Calculated properties

According to r²SCAN, Si₃Ge₂Sn (Imm2) has a formation energy of 0.08 eV per atom.
At the r²SCAN level, Sc₅AlN₆ (C2/m) shows a hole mass (harmonic mean over directions) of 0.366 m_e.